We ran band alignment in G0W0 (on r²SCAN's bands) on CsSb4O6Cl(0001) surface (P6/mmm) and found that its E_vac − E_VBM at the G0W0 level is 7.16 eV and its EA (G0W0, most stable surface) is 2.37 eV.